r²SCAN run on CdIn2GeO6 (R3), neutral Cd vacancy, 40-atom cell finished: mean outward shift of the defect site's first shell of neighbours = 0.075 Å, largest shift of a host atom = 0.203 Å
r2SCAN+rVV10 run on ordered Ge0.75Si0.25C (P-6m2, No. 187), neutral vacant silicon site (VSi), calculated in a cell of 32 atoms finished: net spin moment of the cell = 0.000 μB, largest spin moment on one atom = 0.000 μB
PET-OMat-S (machine-learned potential) run on GaAl2AsSb2 (P3m1, No. 156), substitutional tin on the aluminum site (SnAl) (site 1 of 4), 1 out of 16 finished: substitution energy = 0.9 eV
DFT-LDA run on NbSe2 (P63/mmc, No. 194) finished: density of states within about 0.4 eV of the Fermi level = 0.579 states/eV per atom
HSE run on MgBeSe2 (I-42d) finished: lattice constant a = 5.633 Å, lattice constant c = 10.68 Å, density = 3.749 g/cm³, mean distance to the nearest neighbour = 2.329 Å, shortest distance between two atoms = 2.251 Å
GGA-PBEsol run on AgCo3IrAl3 (P4mm) finished: volume = 13 Å³/atom
HSE run on Cs2KI3 (P-3m1) finished: computed smallest direct gap = 4.808 eV
r²SCAN run on Y3ZnGa2, thin film exposing the (110) face, ca. 10 Å thick, outermost gallium exchanged for indium finished: computed band gap = 0.0 eV
HSE run on TlInF3 (C2/m, No. 12), (010) slab, 4.4 Å thick film finished: electron affinity = 2.9 eV
GGA-PBEsol run on inverse perovskite Ba3GeO (Pnma, No. 62), (100) slab, 7.5 Å thick film finished: surface energy = 0.4 J/m2
r²SCAN run on NbPd5Al (P4/mmm, No. 123) finished: lattice constant a = 3.978 Å, lattice constant c = 6.884 Å
GAM run on Sc2Ni3Sn2 (R3m, No. 160), neutral vacant nickel site (VNi) (8-fold site), calculated in a cell of 28 atoms finished: density of states within about 0.4 eV of the Fermi level = 0.698 states/eV per atom